Task: estimate the LDA result for GaAl5N5P (R3).
Answer: mean electron effective mass 0.27 electron masses

Task: estimate the SCAN result for tetragonal Ag2MgSiTe4 (I-42m, tetragonal) ((100) plane strained biaxially by -2%).
Answer: calculated smallest direct gap 0.839 eV